Simulation summary

A Zn atom (neighbours O at 1.93, 1.96, 2.05 and 2.18 Å; nearest metal Ga at 2.78 Å; 3.12 Å from the defect) at interstitial H (charge +1; as a hydroxyl; nearest metals In at 2.6 Å, In at 2.7 Å, Ga at 3.0 Å, Ga at 3.1 Å and Zn at 3.1 Å) in amorphous InGaZnO4 of low density (5.24 g/cm³) was studied in r²SCAN (remark: such values missed their lab check; a learned potential made the glass), where its electric quadrupole interaction constant C_Q(⁶⁷Zn) equals -29.5 MHz and its quadrupolar asymmetry equals 0.48. Within HSE06 on r2SCAN geometries, a Zn atom (bonded to 4 O; 3.99 Å from the defect) at an O vacancy holding one H (charge -1; as H on metal; the missing O was bonded to 3 Ga and 1 Zn; nearest metals Ga at 2.0 Å, Ga at 2.2 Å, Ga at 2.4 Å, Zn at 2.4 Å and Ga at 3.0 Å) in amorphous In-Ga-Zn oxide (In:Ga:Zn = 1:3:2) (remark: such values missed their lab check; a learned potential made the glass; it may ionize in a larger cell; metals trap two of the electrons, and in HSE06 such forms are almost never as stable as charge +1; includes a lasting rearrangement of the glass) is found to have an electric quadrupole interaction constant C_Q(⁶⁷Zn) of 24.1 MHz.